## unsupported (110) nanosheet comprising 6 cationic layers of t-HfO2 (P42/nmc), indexed in a 3.6 × 3.6 × 5.2 Å basis, double-sided H2O adsorption, 1 per side per 26 Å² cell
LDA on r2SCAN+rVV10 geometries results
remark: the same calculation in r2SCAN+rVV10 missed its lab check; it may have no barrier to the lower form; the bare film was held to its symmetry; only metastable
total-energy change on adsorption per H2O added to the pristine slab (negative if stabilizing): -2.506 eV

## unsupported 6-cation-layer (001) slab cleaved from ferroelectric o-ZrO2 (Pca21), c as polar axis, positive polar surface functionalized with NH2⁻ and negative one with H⁺, areal density 1 per 27 Å² each
LDA on r2SCAN+rVV10 geometries results
remark: not checked against measurements; rough, as the bare film leaves this phase
ΔE_rxn per pair of charges added to the faces (clean-slab reference, NH3 consumed, exothermic if negative): -1.681 eV

## unsupported 6-cation-layer (001) slab cleaved from ferroelectric o-Hf0.5Zr0.5O2 (Pca21), polar along c, Hf and Zr ordered in alternate layers, positive face with 3 adsorbed H2O minus 1 H⁺, negative face with 3 adsorbed H2O plus 1 H⁺, all per 26 Å²
r2SCAN+rVV10 results
remark: not checked against measurements; rough, as the bare film leaves this phase
ΔE per cell for H2O uptake by the bare film (ΔE < 0 is favorable): -8.227 eV